Within DFT-HSE06, the point defect Ag_Hf in monoclinic HfO₂ (minimum-energy configuration at every charge state) (remark: the supercell may bias an open shell's anisotropy; not checked against measurements) is found to have a slope of the formation energy with tensile biaxial strain in the (001) plane (charge -2, Fermi level at the valence band top) of -239 meV/% and a slope of the formation energy with tensile strain under uniaxial stress along [100] (charge -2, Fermi level at the valence band top) of -97 meV/%.
The point defect Ta_Ga in β-Ga₂O₃ (minimum-energy configuration at every charge state) was studied in DFT-r2SCAN (remark: the supercell may bias an open shell's anisotropy; not checked against measurements), where its slope of the formation energy with tensile biaxial strain in the (001) plane (charge +1, Fermi level at the valence band top) equals -132 meV/% and its slope of the formation energy with tensile strain under uniaxial stress along [100] (charge +1, Fermi level at the valence band top) equals -2 meV/%.
Mn on Ga's site in InGaZnO4 [P2/m] (with its cations ordered, in its lowest form at each charge) was studied in DFT-HSE06 (remark: the supercell may bias an open shell's anisotropy; not checked against measurements), where its slope of the formation energy with tensile biaxial strain in the (001) plane (charge 0) equals -80 meV/% and its slope of the formation energy with tensile strain under uniaxial stress along [100] (charge 0) equals -21 meV/%.
The point defect Si_Y in C-type Y₂O₃ (minimum-energy configuration at every charge state) was studied in DD-r2SCAN (remark: the supercell may bias an open shell's anisotropy; not checked against measurements), where its slope of the formation energy with tensile biaxial strain in the (001) plane (charge +2, Fermi level at the valence band top, minimum over orientations) equals 60 meV/%, its slope of the formation energy with tensile biaxial strain in the (001) plane (charge +2, Fermi level at the valence band top, maximum over orientations) equals 126 meV/%, its slope of the formation energy with tensile strain under uniaxial stress along [110] (charge +2, Fermi level at the valence band top, minimum over orientations) equals 19 meV/% and its slope of the formation energy with tensile strain under uniaxial stress along [110] (charge +2, Fermi level at the valence band top, maximum over orientations) equals 75 meV/%.